Simulation summary

LiZn(CO3)(OH) (Pmn21), neutral missing Li atom, μ_Li at the Li-rich limit
functional: r²SCAN
unrelaxed formation energy E_f: 5.74 eV
change in total magnetization: 1 μ_B